{"formula": "La3Ni2Sn2", "sg": "Immm", "xc": "r²SCAN", "volume [Å³ per atom]": 26.8}
{"formula": "trigonal Ba₄LaTiNb₃O₁₅", "sg": "P3m1, No. 156", "xc": "r²SCAN", "volume [Å³ per atom]": 13.7}
{"formula": "hexagonal MgNi₃Ge₂", "sg": "P6₃/mmc, No. 194", "xc": "r²SCAN", "volume [Å³ per atom]": 13.1}
{"formula": "trigonal TaV₂Se₄S₂", "sg": "P3m1, No. 156", "xc": "r2SCAN+rVV10", "volume [Å³ per atom]": 20.8}